First-principles data

crystal	space group	case	functional	remark	result	measured
Bi2FeGaO6	Pc	-	r2SCAN+U	-	volume 12.4 Å³/atom	-
Li3BiZn2O6	C2/m	-	HSE06	-	calculated least direct gap 3.21 eV; calculated band gap with spin-orbit coupling 3.14 eV	-
Ba6N3Br2F	#164	-	r2SCAN	-	bulk modulus 45 GPa	-
chalcopyrite LiGaTe2	-	-	r2SCAN	-	volume 30.0 Å³/atom	-
Mn6Co5Ge	Pmmm	-	r2SCAN	-	shear modulus 102 GPa; Young's modulus 253 GPa	-
Hf3Nb2Ga3	#193	(10-10) surface plane	r2SCAN	-	surface energy 2.11 J/m2	-
Ba3InAs3	#62	-	r2SCAN+rVV10	-	density 5.35 g/cm³; energy above competing phases -36 meV/atom; cohesive energy 3.87 eV/atom	-
K4ZrTe4	P42/nmc	-	r2SCAN+rVV10	-	shear modulus 6 GPa; Young's modulus 15 GPa	-
MgBeSi2P4	I-4	-	DD-RSH-CAM	-	calculated excess of the least direct gap over the band gap by DD-RSH-CAM 0.00 eV	-
scheelite-type AgTcO4	#88	-	HSE06	-	calculated band gap 2.75 eV	-
Co3Si	#194	-	the RPA on formation and cohesion (on r2SCAN's orbitals)	from ferromagnetic hcp Co	formation energy by the RPA -0.14 eV per atom	-
Ba3V2O8	R-3m	-	r2SCAN+rVV10	-	density 5.25 g/cm³; energy above competing phases -151 meV/atom; cohesive energy 6.22 eV/atom	density = 5.14 g/cm³
Ni2Ga	#194	(11-20) surface plane, non-spin-polarized	r2SCAN	-	surface energy 1.82 J/m2	-
TiPd6Cu	P4/mmm	-	r2SCAN	-	shear modulus 62 GPa; Young's modulus 168 GPa	-
NaYZrS4	#10	-	r2SCAN	-	shear modulus 24 GPa; Young's modulus 59 GPa	-
Rb2WO4	#12	-	r2SCAN	-	net magnetic moment 0.00 μB/atom	-
Ti3V	#59	non-spin-polarized	r2SCAN	-	formation energy 0.09 eV/atom	-
CaPb2Sb2	#166	-	r2SCAN+rVV10	-	net magnetic moment 0.00 μB/atom	-
V3Mo2B6	#65	-	r2SCAN	-	volume 9.1 Å³/atom	-
V3In2C	#213	-	r2SCAN	-	volume 14.1 Å³/atom	-
body-centered cubic SeF6	-	-	r2SCAN+rVV10	-	volume 15.1 Å³/atom	-
ScPS4	#2	-	r2SCAN+rVV10	-	volume 22.0 Å³/atom	-
Ti4Sn	P21/m	double counting: fixed, bands: pbesol, kelvin: 600	PBEsol+DMFT at 600 K with a fixed double counting, paramagnetic	-	paramagnet's gap by DMFT 0.0 eV; mass enhancement by DMFT 1.35; electronic heat capacity coefficient γ by DMFT, per formula unit 26.6 mJ/(mol K²); paramagnet's largest lasting local moment along one axis by DMFT 0.39 μB; largest instantaneous local moment along one axis by DMFT 1.71 μB	-
Ta3Mn7FeAl	#156	-	r2SCAN	-	shear modulus 100 GPa; Young's modulus 241 GPa	-